Simulation summary

(001) LaNiSnSi surface in Cmcm, 6.5 Å film by SOGGA -> work function Φ 3.88 eV
(010) Au3Ge2 surface in P-1, 10.5 Å film by r²SCAN -> work function Φ 4.66 eV
Zr3PtCu2Al3 in P-62m, (10-10) surface, 22.7 Å film by GAM -> work function Φ 3.25 eV
(100) LaAuN surface in P4/nmm, 9.1 Å film by r²SCAN -> work function Φ 2.91 eV
(100) ZrPd2Cu surface in Pmmn, 4.6 Å film by HISS+SOC -> work function Φ 4.54 eV
(101) VWSi4 surface in P4/mmm, 8.8 Å film by r²SCAN -> work function Φ 5.05 eV
(010) CoPTe surface in P21/c, 11.5 Å film by BLYP -> work function Φ 4.39 eV
(10-11) CoNi surface in R-3m, 8.5 Å film by HSE06 -> work function Φ 4.12 eV
(100) Ta4CS5 surface in C2/m, 21.9 Å film by PBEsol -> work function Φ 4.18 eV
Ti2ZnN in Cmcm, (001) surface, 8.3 Å film by r²SCAN -> work function Φ 3.85 eV
La3PtTe2, (100) slab, about 9 Å thick (on the ordered crystal's own axes) by MS1 -> work function Φ 2.95 eV
NiCuTe in P4/nmm, (001) surface, 5.8 Å film by r2SCAN+rVV10 -> work function Φ 4.51 eV
(10-10) In2GaN3 surface in P-3m1, 11.0 Å film by LAK -> work function Φ 5.15 eV
Sc4NiCu3 in P4/mmm, (110) surface, 6.7 Å film by r²SCAN -> work function Φ 3.45 eV
(101) BaMgCu surface in P4/nmm, 7.8 Å film by r²SCAN -> work function Φ 3.26 eV
CeSn in P63/mmc, (10-10) surface, 3.8 Å film by r²SCAN -> work function Φ 3.87 eV